Compound  System  Theory  Remark  Result
wurtzite ZnS with Cd on 8.33% of the cation sites  stress-free, one quasi-random Zn44Cd4S48 cell  r2SCAN+rVV10  not checked against measurements  ε_⊥(0) relative to c at fixed strain 8.24; static dielectric constant parallel to c at constant strain, ε_∥^S 8.73; ε_∞ perpendicular to c 5.41; optical dielectric constant along the c-axis 5.52
wurtzite GaN with Zn on 12.5% of the cation sites and Ge on 12.5% of the cation sites  stress-free, one quasi-random Ga36Zn6Ge6N48 cell  r2SCAN+rVV10  not checked against measurements  ε_⊥(0) relative to c at fixed strain 10.07; static dielectric constant parallel to c at constant strain, ε_∥^S 11.12